Simulation summary

formula	system	theory	remark	E_seg at the most stable site, relative to a bulk MoSi2 interstitial site (negative = bound) [eV]
tetragonal MoSi2(110)/TiN(111) CSL heterointerface (Ti-terminated TiN) with interstitial B	one impurity atom per 0.71 nm², near-coincidence match of 4:9 surface cells, in-plane rotation 0.1°, misfit accommodated by straining TiN 0.9% and 0.6%	RPBE	not checked against measurements; an idealized interface, with no sites tried inside the TiN	-1.48